Computed values

The reaction O-Co(C5H5)* + H2S → O-Co(SH)* + CpH (co-reactant's ligand exchange; following O-H* + CoCp2 → O-Co(C5H5)* + CpH; the grafted Co is bonded to one O and one OH of the surface) on α-cristobalite SiO2(101) with 4.9 single Si-OH groups per nm² (1.63 nm² surface cell) was studied in transition-state theory on RPBE//r2SCAN+rVV10 (remark: r2SCAN+rVV10 missed its lab check on barriers; a higher saddle may lie on the way; a spin crossing wasn't calculated; its electronic state is in doubt; the products lie above the transition state; the reference surface isn't in its lowest form), where its log10 of the gas-surface reaction rate in s⁻¹ per free site at a reactant gas pressure of 1 Torr and 100 °C equals 1.1, its log10 of the gas-surface reaction rate in s⁻¹ per free site at a reactant gas pressure of 1 Torr and 200 °C equals 1.1, its log10 of the gas-surface reaction rate in s⁻¹ per free site at a reactant gas pressure of 1 Torr and 300 °C equals 1.2 and its log10 of the gas-surface reaction rate in s⁻¹ per free site at a reactant gas pressure of 1 Torr and 400 °C equals 1.2.